r2SCAN + spin-orbit coupling gives free carriers (electrons) in Sr(ClO3)2 in Fdd2 a Seebeck coefficient at 600 K (doping 1e+18 per cm³) of -742 μV/K, a Seebeck coefficient at 600 K (doping 1e+19 per cm³) of -544 μV/K, a Seebeck coefficient at 600 K (doping 1e+20 per cm³) of -346 μV/K and a Seebeck coefficient at 600 K (doping 1e+21 per cm³) of -158 μV/K.
r2SCAN + spin-orbit coupling predicts that free carriers (electrons) in LaAlTe2 in Pm (remark: The undoped crystal's own electrons and holes change the coefficient by 10 μV/K or more up to 10¹⁸ per cm³ at 600 K and up to 10¹⁹ at 900 K, and the second set's often at heavier doping and lower temperature too. Those values, of which some even have their sign reversed, hang on the gap, and on giving electrons and holes the same relaxation time. r2SCAN usually makes a gap too narrow. HSE06 gives these bands a gap of 0.56 eV) has a Seebeck coefficient at 600 K (doping 1e+18 per cm³) of -421 μV/K, a Seebeck coefficient at 600 K (doping 1e+19 per cm³) of -379 μV/K, a Seebeck coefficient at 600 K (doping 1e+20 per cm³) of -206 μV/K and a Seebeck coefficient at 600 K (doping 1e+21 per cm³) of -93 μV/K.
r2SCAN + spin-orbit coupling predicts that holes in KSbF6 in P42/mcm (remark: The holes are so heavy that they may hop rather than move in bands, which the calculation assumes) has a Seebeck coefficient at 600 K (doping 1e+18 per cm³) of 879 μV/K, a Seebeck coefficient at 600 K (doping 1e+19 per cm³) of 681 μV/K, a Seebeck coefficient at 600 K (doping 1e+20 per cm³) of 483 μV/K and a Seebeck coefficient at 600 K (doping 1e+21 per cm³) of 285 μV/K.
r2SCAN + spin-orbit coupling gives hole carriers in Ag3Sc3TiS8 in R-3m (remark: The undoped crystal's own electrons and holes change the coefficient by 10 μV/K or more up to 10¹⁹ per cm³ at 900 K, and the second set's often at heavier doping and lower temperature too. Those values hang on the gap, and on giving electrons and holes the same relaxation time. r2SCAN usually makes a gap too narrow. HSE06 gives these bands a gap of 1.61 eV) a Seebeck coefficient at 600 K (doping 1e+18 per cm³) of 703 μV/K, a Seebeck coefficient at 600 K (doping 1e+19 per cm³) of 508 μV/K, a Seebeck coefficient at 600 K (doping 1e+20 per cm³) of 311 μV/K and a Seebeck coefficient at 600 K (doping 1e+21 per cm³) of 120 μV/K.
HSE06 + spin-orbit coupling predicts that hole carriers in SnTaNbO6 in Cm has a Seebeck coefficient at 600 K (doping 1e+18 per cm³) of 754 μV/K, a Seebeck coefficient at 600 K (doping 1e+19 per cm³) of 556 μV/K, a Seebeck coefficient at 600 K (doping 1e+20 per cm³) of 358 μV/K and a Seebeck coefficient at 600 K (doping 1e+21 per cm³) of 164 μV/K.
HSE06 + spin-orbit coupling predicts that holes in AgZnGaS3 in Cm has a Seebeck coefficient at 600 K (doping 1e+18 per cm³) of 667 μV/K, a Seebeck coefficient at 600 K (doping 1e+19 per cm³) of 468 μV/K, a Seebeck coefficient at 600 K (doping 1e+20 per cm³) of 271 μV/K and a Seebeck coefficient at 600 K (doping 1e+21 per cm³) of 88 μV/K.
HSE06 + spin-orbit coupling predicts that hole carriers in Ba6Mg7H26 in Immm has a Seebeck coefficient at 600 K (doping 1e+18 per cm³) of 674 μV/K, a Seebeck coefficient at 600 K (doping 1e+19 per cm³) of 475 μV/K, a Seebeck coefficient at 600 K (doping 1e+20 per cm³) of 276 μV/K and a Seebeck coefficient at 600 K (doping 1e+21 per cm³) of 69 μV/K.
r2SCAN + spin-orbit coupling predicts that free carriers (electrons) in Ba2ZnTeO6 in R-3m has a Seebeck coefficient at 600 K (doping 1e+18 per cm³) of -471 μV/K, a Seebeck coefficient at 600 K (doping 1e+19 per cm³) of -277 μV/K and a Seebeck coefficient at 600 K (doping 1e+20 per cm³) of -113 μV/K.
HSE06 + spin-orbit coupling gives free carriers (electrons) in NbPtGa in F-43m a Seebeck coefficient at 600 K (doping 1e+18 per cm³) of -514 μV/K, a Seebeck coefficient at 600 K (doping 1e+19 per cm³) of -318 μV/K, a Seebeck coefficient at 600 K (doping 1e+20 per cm³) of -145 μV/K and a Seebeck coefficient at 600 K (doping 1e+21 per cm³) of -63 μV/K.
HSE06 + spin-orbit coupling predicts that hole carriers in Sr3GeS4 in Pmn21 has a Seebeck coefficient at 600 K (doping 1e+18 per cm³) of 596 μV/K, a Seebeck coefficient at 600 K (doping 1e+19 per cm³) of 398 μV/K, a Seebeck coefficient at 600 K (doping 1e+20 per cm³) of 206 μV/K and a Seebeck coefficient at 600 K (doping 1e+21 per cm³) of 59 μV/K.
r2SCAN + spin-orbit coupling predicts that free carriers (electrons) in glauberite (Na2Ca(SO4)2) has a Seebeck coefficient at 600 K (doping 1e+18 per cm³) of -504 μV/K, a Seebeck coefficient at 600 K (doping 1e+19 per cm³) of -308 μV/K and a Seebeck coefficient at 600 K (doping 1e+20 per cm³) of -131 μV/K.
r2SCAN + spin-orbit coupling predicts that hole carriers in AgAsO3 in R-3 (remark: The undoped crystal's own electrons and holes change the coefficient by 10 μV/K or more up to 10¹⁹ per cm³ at 900 K, and the second set's often at heavier doping and lower temperature too. Those values hang on the gap, and on giving electrons and holes the same relaxation time. r2SCAN usually makes a gap too narrow. HSE06 gives these bands a gap of 2.17 eV) has a Seebeck coefficient at 600 K (doping 1e+18 per cm³) of 803 μV/K, a Seebeck coefficient at 600 K (doping 1e+19 per cm³) of 606 μV/K, a Seebeck coefficient at 600 K (doping 1e+20 per cm³) of 408 μV/K and a Seebeck coefficient at 600 K (doping 1e+21 per cm³) of 212 μV/K.
HSE06 + spin-orbit coupling predicts that hole carriers in ordered Cd0.8Zn0.2Se in R3m has a Seebeck coefficient at 600 K (doping 1e+18 per cm³) of 576 μV/K, a Seebeck coefficient at 600 K (doping 1e+19 per cm³) of 380 μV/K, a Seebeck coefficient at 600 K (doping 1e+20 per cm³) of 202 μV/K and a Seebeck coefficient at 600 K (doping 1e+21 per cm³) of 84 μV/K.
HSE06 + spin-orbit coupling gives electrons in MgZnO2 in R-3m a Seebeck coefficient at 600 K (doping 1e+18 per cm³) of -429 μV/K, a Seebeck coefficient at 600 K (doping 1e+19 per cm³) of -237 μV/K and a Seebeck coefficient at 600 K (doping 1e+20 per cm³) of -83 μV/K.
HSE06 + spin-orbit coupling gives hole carriers in Li8SnO6 in R-3 a Seebeck coefficient at 600 K (doping 1e+18 per cm³) of 852 μV/K, a Seebeck coefficient at 600 K (doping 1e+19 per cm³) of 654 μV/K, a Seebeck coefficient at 600 K (doping 1e+20 per cm³) of 456 μV/K and a Seebeck coefficient at 600 K (doping 1e+21 per cm³) of 259 μV/K.
HSE06 + spin-orbit coupling gives hole carriers in Th2N2S in P-3m1 a Seebeck coefficient at 600 K (doping 1e+18 per cm³) of 694 μV/K, a Seebeck coefficient at 600 K (doping 1e+19 per cm³) of 495 μV/K, a Seebeck coefficient at 600 K (doping 1e+20 per cm³) of 297 μV/K and a Seebeck coefficient at 600 K (doping 1e+21 per cm³) of 106 μV/K.
HSE06 + spin-orbit coupling predicts that free carriers (electrons) in SnV4O12 in C2 (remark: The electrons are so heavy that they may hop rather than move in bands, which the calculation assumes) has a Seebeck coefficient at 600 K (doping 1e+18 per cm³) of -779 μV/K, a Seebeck coefficient at 600 K (doping 1e+19 per cm³) of -581 μV/K, a Seebeck coefficient at 600 K (doping 1e+20 per cm³) of -382 μV/K and a Seebeck coefficient at 600 K (doping 1e+21 per cm³) of -182 μV/K.
r2SCAN + spin-orbit coupling predicts that electrons in Y2VO4(PO4) in I-4m2 has a Seebeck coefficient at 600 K (doping 1e+18 per cm³) of -668 μV/K, a Seebeck coefficient at 600 K (doping 1e+19 per cm³) of -470 μV/K, a Seebeck coefficient at 600 K (doping 1e+20 per cm³) of -276 μV/K and a Seebeck coefficient at 600 K (doping 1e+21 per cm³) of -105 μV/K.
r2SCAN + spin-orbit coupling gives free carriers (electrons) in Tl2HgSiSe4 in I-42m (remark: The undoped crystal's own electrons and holes change the coefficient by 10 μV/K or more up to 10¹⁸ per cm³ at 900 K, and the second set's often at heavier doping and lower temperature too. Those values hang on the gap, and on giving electrons and holes the same relaxation time. r2SCAN usually makes a gap too narrow. HSE06 gives these bands a gap of 1.10 eV) a Seebeck coefficient at 600 K (doping 1e+18 per cm³) of -537 μV/K, a Seebeck coefficient at 600 K (doping 1e+19 per cm³) of -341 μV/K, a Seebeck coefficient at 600 K (doping 1e+20 per cm³) of -166 μV/K and a Seebeck coefficient at 600 K (doping 1e+21 per cm³) of -45 μV/K.
r2SCAN + spin-orbit coupling gives holes in ZrMo2O8 in C2/c a Seebeck coefficient at 600 K (doping 1e+18 per cm³) of 805 μV/K, a Seebeck coefficient at 600 K (doping 1e+19 per cm³) of 607 μV/K, a Seebeck coefficient at 600 K (doping 1e+20 per cm³) of 409 μV/K and a Seebeck coefficient at 600 K (doping 1e+21 per cm³) of 214 μV/K.
HSE06 + spin-orbit coupling gives hole carriers in Al2SnO4 in Ama2 a Seebeck coefficient at 600 K (doping 1e+18 per cm³) of 788 μV/K, a Seebeck coefficient at 600 K (doping 1e+19 per cm³) of 590 μV/K, a Seebeck coefficient at 600 K (doping 1e+20 per cm³) of 392 μV/K and a Seebeck coefficient at 600 K (doping 1e+21 per cm³) of 199 μV/K.
r2SCAN + spin-orbit coupling predicts that holes in Sr2AuAs in Fm-3m (remark: The undoped crystal's own electrons and holes change the coefficient by 10 μV/K or more up to 10¹⁸ per cm³ at 600 K and up to 10¹⁹ at 900 K, and the second set's often at heavier doping and lower temperature too. Those values hang on the gap, and on giving electrons and holes the same relaxation time. r2SCAN usually makes a gap too narrow. HSE06 gives these bands a gap of 0.72 eV) has a Seebeck coefficient at 600 K (doping 1e+18 per cm³) of 553 μV/K, a Seebeck coefficient at 600 K (doping 1e+19 per cm³) of 386 μV/K, a Seebeck coefficient at 600 K (doping 1e+20 per cm³) of 208 μV/K and a Seebeck coefficient at 600 K (doping 1e+21 per cm³) of 101 μV/K.
HSE06 + spin-orbit coupling predicts that hole carriers in MgCdZn2S4 in I-42m has a Seebeck coefficient at 600 K (doping 1e+18 per cm³) of 708 μV/K, a Seebeck coefficient at 600 K (doping 1e+19 per cm³) of 510 μV/K, a Seebeck coefficient at 600 K (doping 1e+20 per cm³) of 316 μV/K and a Seebeck coefficient at 600 K (doping 1e+21 per cm³) of 144 μV/K.
r2SCAN + spin-orbit coupling gives hole carriers in Ca6ZrS8 in Fm-3m a Seebeck coefficient at 600 K (doping 1e+18 per cm³) of 690 μV/K, a Seebeck coefficient at 600 K (doping 1e+19 per cm³) of 492 μV/K, a Seebeck coefficient at 600 K (doping 1e+20 per cm³) of 300 μV/K and a Seebeck coefficient at 600 K (doping 1e+21 per cm³) of 134 μV/K.
r2SCAN + spin-orbit coupling gives hole carriers in Y3SbO3 in C2/m (remark: The undoped crystal's own electrons and holes change the coefficient by 10 μV/K or more up to 10¹⁸ per cm³ at 600 K and up to 10¹⁹ at 900 K, and the second set's often at heavier doping and lower temperature too. Those values hang on the gap, and on giving electrons and holes the same relaxation time. r2SCAN usually makes a gap too narrow. HSE06 gives these bands a gap of 0.95 eV) a Seebeck coefficient at 600 K (doping 1e+18 per cm³) of 582 μV/K, a Seebeck coefficient at 600 K (doping 1e+19 per cm³) of 415 μV/K, a Seebeck coefficient at 600 K (doping 1e+20 per cm³) of 222 μV/K and a Seebeck coefficient at 600 K (doping 1e+21 per cm³) of 61 μV/K.
r2SCAN + spin-orbit coupling predicts that holes in Cs2PSe5 in P-1 has a Seebeck coefficient at 600 K (doping 1e+18 per cm³) of 693 μV/K, a Seebeck coefficient at 600 K (doping 1e+19 per cm³) of 495 μV/K, a Seebeck coefficient at 600 K (doping 1e+20 per cm³) of 297 μV/K and a Seebeck coefficient at 600 K (doping 1e+21 per cm³) of 107 μV/K.
HSE06 + spin-orbit coupling gives hole carriers in NaBN2H6 in P21/c (remark: The holes are so heavy that they may hop rather than move in bands, which the calculation assumes) a Seebeck coefficient at 600 K (doping 1e+18 per cm³) of 806 μV/K, a Seebeck coefficient at 600 K (doping 1e+19 per cm³) of 607 μV/K, a Seebeck coefficient at 600 K (doping 1e+20 per cm³) of 408 μV/K and a Seebeck coefficient at 600 K (doping 1e+21 per cm³) of 206 μV/K.
r2SCAN + spin-orbit coupling predicts that hole carriers in NaZnAs in P4/nmm (remark: The undoped crystal's own electrons and holes change the coefficient by 10 μV/K or more up to 10¹⁸ per cm³ at 900 K, and the second set's often at heavier doping and lower temperature too. Those values hang on the gap, and on giving electrons and holes the same relaxation time. r2SCAN usually makes a gap too narrow) has a Seebeck coefficient at 600 K (doping 1e+18 per cm³) of 633 μV/K, a Seebeck coefficient at 600 K (doping 1e+19 per cm³) of 437 μV/K, a Seebeck coefficient at 600 K (doping 1e+20 per cm³) of 254 μV/K and a Seebeck coefficient at 600 K (doping 1e+21 per cm³) of 101 μV/K.
HSE06 + spin-orbit coupling gives holes in IrAl3 in P63/mmc a Seebeck coefficient at 600 K (doping 1e+18 per cm³) of -7 μV/K, a Seebeck coefficient at 600 K (doping 1e+19 per cm³) of -7 μV/K, a Seebeck coefficient at 600 K (doping 1e+20 per cm³) of -7 μV/K and a Seebeck coefficient at 600 K (doping 1e+21 per cm³) of -6 μV/K.
HSE06 + spin-orbit coupling predicts that electrons in YBiO3 in C2/m has a Seebeck coefficient at 600 K (doping 1e+18 per cm³) of -631 μV/K, a Seebeck coefficient at 600 K (doping 1e+19 per cm³) of -433 μV/K, a Seebeck coefficient at 600 K (doping 1e+20 per cm³) of -241 μV/K and a Seebeck coefficient at 600 K (doping 1e+21 per cm³) of -92 μV/K.
r2SCAN + spin-orbit coupling gives free carriers (electrons) in AuAlTe in C2/m (remark: The undoped crystal's own electrons and holes change the coefficient by 10 μV/K or more up to 10²¹ per cm³ at 300 K, up to 10²¹ at 600 K and up to 10²¹ at 900 K, and the second set's often at heavier doping and lower temperature too. Those values hang on the overlap, and on giving electrons and holes the same relaxation time. r2SCAN can close a real gap. HSE06 gives these bands no gap) a Seebeck coefficient at 600 K (doping 1e+18 per cm³) of -13 μV/K, a Seebeck coefficient at 600 K (doping 1e+19 per cm³) of -14 μV/K, a Seebeck coefficient at 600 K (doping 1e+20 per cm³) of -22 μV/K and a Seebeck coefficient at 600 K (doping 1e+21 per cm³) of -49 μV/K.
HSE06 + spin-orbit coupling predicts that hole carriers in BaCdAsF in P4/nmm has a Seebeck coefficient at 600 K (doping 1e+18 per cm³) of 592 μV/K, a Seebeck coefficient at 600 K (doping 1e+19 per cm³) of 396 μV/K, a Seebeck coefficient at 600 K (doping 1e+20 per cm³) of 212 μV/K and a Seebeck coefficient at 600 K (doping 1e+21 per cm³) of 80 μV/K.